compound  space group  system  theory  result
Li$_2$Ba$_8$Mn$_2$WTe$_3$O$_{24}$  R3m  -  r²SCAN+U  maximum on-site magnetic moment 4.19 μB; saturation magnetization 0.00 T; E(lowest non-FM order) − E(FM) -8 meV per magnetic atom
W7Mo  R-3m  -  r2SCAN  atomic volume 16 Å3/atom
Sb$_2$Si$_2$Te$_{15}$  P$\bar{3}$1m  spin-paired calculation  r²SCAN+rVV10  heat of formation 0.0 eV per atom
Bi2SiTe5  P-1  -  r²SCAN+rVV10  heat of formation -0.2 eV per atom
Fe$_6$CoIrPt  P$\bar{3}$m1  (11$\bar{2}$0) slab  r2SCAN  surface energy γ 2.3 J/m²
strontium vanadate fluorapatite (Sr$_5$V$_3$O$_{12}$F)  -  -  G₀W₀@r²SCAN  min. E$_g$^dir (G0W0, r2SCAN start) 6.86 eV; lowest direct bandgap relative to the fundamental bandgap (one-shot GW from r2SCAN) 0.00 eV
Mn$_{18}$Be$_8$AlSi$_{27}$  P4mm  double counting: fixed, bands: r2scan, kelvin: 600  r²SCAN+DMFT at 600 K with a fixed double counting, paramagnetic  band gap of the paramagnetic state from DMFT 0.0 eV; correlation-induced mass enhancement calculated with DMFT 1.24; Sommerfeld constant per formula unit calculated within DMFT 36.4 mJ/(mol K²); largest persistent on-site moment along one axis in the paramagnetic DMFT solution 0.16 μB; highest DMFT-calculated instantaneous local moment along the quantization axis 1.72 μB
Sn6SiO8  F-43m  -  r²SCAN+rVV10  ρ 5.30 g/cm3; atomization energy per atom 4.94 eV per atom